DFT results

4H-SiC (space group P63mc), Cl on C's site, on the hexagonal site of C, net spin 0 μB at charge +3 and 1 μB at charge +2, in a metastable form at charge +3 / r2SCAN (remark: such values missed their lab check) / FWHM at 0 K of the luminescence from electron capture by a centre of charge +3: 0.26 eV / photoluminescence linewidth at 0 K for recombination of a valence-band hole with the defect in charge state +2: 0.45 eV
c-Si, complex formed by a substitutional Au atom and a substitutional Te atom, net spin 2 μB at charge +1 and 1 μB at charge 0 / r2SCAN (remark: the spin is unsure; such values missed their lab check) / photoluminescence linewidth at 0 K for recombination of a valence-band hole with the defect in charge state 0: 0.10 eV
hexagonal GaN, substitutional Ir impurity at the Ga site, net spin 1 μB at charge +1 and 2 μB at charge 0 / HSE06 (remark: such values missed their lab check) / FWHM at 0 K of the luminescence from electron capture by a centre of charge +1: 0.41 eV / photoluminescence linewidth at 0 K for recombination of a valence-band hole with the defect in charge state 0: 0.40 eV
monoclinic ZrO₂, substitutional Te impurity at the O site, on the O site with 3 Zr neighbours at a mean 2.09 Å, net spin 0 μB at charge 0 and 1 μB at charge -1 / r2SCAN (remark: the host also self-traps holes; such values missed their lab check) / photoluminescence linewidth at 0 K for recombination of a valence-band hole with the defect in charge state -1: 0.48 eV
monoclinic HfO2 (space group P21/c), interstitial Mo, net spin 1 μB at charge +3 and 2 μB at charge +2, in a metastable form at charge +3 / HISS (remark: such values missed their lab check) / FWHM at 0 K of the luminescence from electron capture by a centre of charge +3: 0.54 eV
zinc-blende GaP (space group F-43m), Tc on Ga's site, net spin 1 μB at charge +1 and 0 μB at charge 0 / HSE06 (remark: such values missed their lab check) / FWHM at 0 K of the luminescence from electron capture by a centre of charge +1: 0.13 eV
Ge-I, substitutional Cu atom, net spin 1 μB at charge 0 and 2 μB at charge -1 / HSE06 (remark: the spin is unsure; such values missed their lab check) / FWHM at 0 K of the luminescence from electron capture by a centre of charge 0: 0.05 eV / photoluminescence linewidth at 0 K for recombination of a valence-band hole with the defect in charge state -1: 0.03 eV
ordered Hf₀.₅Zr₀.₅O₂ (space group Pc), substitutional Mn impurity at the Hf site, net spin 4 μB at charge -1 and 5 μB at charge -2 / DD-r2SCAN (remark: such values missed their lab check) / FWHM at 0 K of the luminescence from electron capture by a centre of charge -1: 0.64 eV
β-Si3N4 (space group P63/m), Ge on N's site, on the N site with 3 Si neighbours at a mean 1.73 Å, net spin 1 μB at charge +2 and 0 μB at charge +1 / HISS (remark: one charge is never the lowest (negative U); such values missed their lab check) / FWHM at 0 K of the luminescence from electron capture by a centre of charge +2: 0.66 eV
monoclinic Ga₂O₃, substitutional N impurity at the O site, on the O site with 3 Ga neighbours at a mean 1.91 Å, net spin 1 μB at charge +2 and 0 μB at charge +1, in a metastable form at charge +1 / HISS (remark: the host also self-traps holes; such values missed their lab check) / photoluminescence linewidth at 0 K for recombination of a valence-band hole with the defect in charge state +1: 0.59 eV
low quartz (SiO₂), substitutional Te impurity at the O site, net spin 2 μB at charge +2 and 1 μB at charge +1, in a metastable form at charge +1 / HISS (remark: such values missed their lab check) / FWHM at 0 K of the luminescence from electron capture by a centre of charge +2: 0.56 eV / photoluminescence linewidth at 0 K for recombination of a valence-band hole with the defect in charge state +1: 0.56 eV
alpha-Al2O3 (space group R-3c), interstitial Ru, net spin 1 μB at charge +3 and 0 μB at charge +2, in a metastable form at charge +3 / HISS (remark: such values missed their lab check) / FWHM at 0 K of the luminescence from electron capture by a centre of charge +3: 0.77 eV / photoluminescence linewidth at 0 K for recombination of a valence-band hole with the defect in charge state +2: 0.76 eV
indium gallium zinc oxide InGaZnO₄ (space group P2/m), complex formed by a substitutional Si impurity at the Ga site and an O vacancy, with its cations ordered, on the O site with 2 Ga + 2 Zn neighbours at a mean 1.99 Å, net spin 1 μB at charge +2 and 0 μB at charge +1, in a metastable form at charge +2 / HISS (remark: one charge is never the lowest (negative U); the pair isn't bound at some charges; such values missed their lab check) / photoluminescence linewidth at 0 K for recombination of a valence-band hole with the defect in charge state +1: 0.48 eV
bixbyite In₂O₃ (space group Ia3̄), O vacancy, net spin 0 μB at charge +2 and 1 μB at charge +1 / r2SCAN (remark: one charge would lose its carrier to a band; the host also self-traps holes; such values missed their lab check) / photoluminescence linewidth at 0 K for recombination of a valence-band hole with the defect in charge state +1: 0.36 eV
zinc blende Si₀.₅Ge₀.₅, complex formed by a substitutional Ga impurity at the Si site and a Si vacancy, an ordered alloy, net spin 0 μB at charge +1 and 1 μB at charge 0 / r2SCAN (remark: the same atoms are lower as another defect; one charge would lose its carrier to a band; such values missed their lab check) / FWHM at 0 K of the luminescence from electron capture by a centre of charge +1: 0.04 eV